At the ωB97M-V//ωB97X-D3(BJ) level, the gas-phase electron-impact dissociative ionization e + CF3CF2CHF2 → CF3CF2CHF⁺ + F + 2e (parent molecule: 1,1,1,2,2,3,3-heptafluoropropane) shows a thermochemical threshold at 0 K of 14.46 eV. At the PBE0-D3(BJ)//ωB97X-D3(BJ) level, the ionizing collision of an electron with a free NiO(OH) molecule producing Ni(OH) + O⁺ + 2e (remark: not checked against measurements) shows a thermochemical threshold at 0 K of 17.68 eV.